{"compound": "Hf5Zr", "space_group": "P-6m2", "method": "PET-MAD-S 1.6 (machine-learned potential)", "elastic modulus C44 [GPa]": 38.52}
{"compound": "MgZn3Si4N8", "space_group": "P1", "method": "PET-OMAD-S (machine-learned potential)", "S-wave velocity of the polycrystalline material [km s⁻¹]": 5.013, "elastic Debye temperature θD [K]": 760.6}
{"compound": "rock-salt AgBr", "space_group": "Fm-3m", "system": "neutral Br vacancy, 32-atom cell", "method": "GFN1-xTB (tight binding)", "calculated widest DOS gap near the Fermi level EF [eV]": 1.720, "calculated electronic gap between occupied and empty levels [eV]": 0.000, "experimental value": "undoped AgBr (Fm-3m): band gap 2.8 eV (probably optical gap)"}
{"compound": "WGeSi", "space_group": "I4mm", "system": "Ge-site Sb (Sb_Ge), on 1 of 9 sublattice sites", "method": "GGA-PBEsol", "substitutional energy [eV]": 1.57}
{"compound": "TiAlO3", "space_group": "R-3", "system": "(11-20) face, film thickness 7.4 Å", "method": "GGA-PBE", "maximum local spin moment [μ_B]": 0.756}
{"compound": "HfSn2S5Se", "space_group": "P3m1", "system": "Se-site P (P_Se), on 1 of 4 sublattice sites", "method": "PBE+D3(BJ)", "length of lattice vector a [angstrom]": 3.653, "cell parameter along the c axis [angstrom]": 17.65, "average distance from the dopant site to its 3 nearest neighbors [angstrom]": 2.616, "per-atom volume change ΔV/V0 [%]": -0.602}
{"compound": "ordered Sn0.125Ge0.625Si0.25", "space_group": "P3m1", "system": "Si-site B (B_Si) (site 2 of 2), on 1 of 8 sublattice sites", "method": "GGA-PBEsol", "length of lattice vector a [angstrom]": 3.979, "cell parameter along the c axis [angstrom]": 13.28, "average distance from the dopant site to its 4 nearest neighbors [angstrom]": 2.162, "per-atom volume change ΔV/V0 [%]": -2.884}
{"compound": "PdNi3Si4", "space_group": "Pm", "system": "Zn substituting for Ni (site 3 of 3), 16.7% Zn", "method": "GGA-PBEsol", "DOS within ~0.4 eV of EF [states/eV per atom]": 0.331}